A Pb atom occupying an Al lattice site (Pb_Al) in chalcopyrite copper aluminum sulfide (1 out of 8) was studied in LDA, where its calculated largest spacing between adjacent energy levels near the Fermi level equals 1.398 eV and its calculated HOMO-LUMO energy gap ΔEHL equals 0.000 eV. Experiment gives undoped CuAlS2 (chalcopyrite, I-42d) a band gap of 3.5 eV.

Within PET-MAD-S 1.6 (machine-learned potential), CaPtH₄ [Immm, #71] is found to have a mean atomic volume of 10.7 Å³/atom.

Within rev-vdW-DF2, the (100) surface of TiNbGe2Si2 [C2] (8.5 Å film) (remark: doubtful: it includes the strain energy of another functional's geometry) is found to have a specific surface energy of 1.89 J/m^2.

CrIr4 [I4/m] was studied in PBEsol, where its density of states within about 0.2 eV of the Fermi energy equals 0.941 states/eV per atom, its GH equals 223.6 GPa, its modulus of elasticity (Hill average) equals 557.8 GPa, its c11 equals 637.5 GPa, its c12 equals 196.4 GPa and its c13 equals 267.0 GPa.

Ba2SO [P-4m2] was studied in PBEsol (remark: doubtful), where its isotropic aggregate VP equals 3.194 km/s and its S-wave velocity of the polycrystalline material equals 0.950 km/s.

LaPd₂Ga [R3̄m, #166] was studied in SevenNet-l3i5 (machine-learned potential), where its GH equals 20.97 GPa, its modulus of elasticity (Hill average) equals 58.59 GPa, its c11 equals 138.4 GPa, its c12 equals 92.68 GPa, its c13 equals 74.43 GPa and its c33 equals 108.8 GPa.

Within r²SCAN, an In atom occupying a Si lattice site (In_Si) in Zn₂SnSiAs₄ [I4̄, #82] (1 out of 4) is found to have a lattice constant a of 5.743 Å, a c lattice constant of 11.54 Å, an average of the 4 shortest interatomic distances from the doping site of 2.599 Å and a volume change per atom of 1.874 %.

the Sn₂Si₅C(010) surface [Cm, #8] (9.6 Å thick) was studied in PBEsol, where its density of states within about 0.2 eV of the Fermi energy equals 0.249 states/eV per atom.

Within r²SCAN, Nb₄Pd₅Pt [Amm2, #38] is found to have a calculated bandgap energy of 0.00 eV.

the SrIn₅(112̄0) surface [P6/mmm, #191] (10.3 Å thick) was studied in HISS (remark: doubtful: it includes the strain energy of another functional's geometry), where its specific surface energy equals 0.55 J/m^2.

Within HSE06, Al substituting for Si in LaAg2Si2 [I4/mmm] (1 in 10) is found to have a density of states within about 0.4 eV of the Fermi energy of 0.236 states/eV per atom.

Within HSE06, the Pd₂Ni(100) surface [C2/m, #12] (9.8 Å thick) (remark: doubtful: it includes the strain energy of another functional's geometry) is found to have a specific surface energy of 1.69 J/m^2.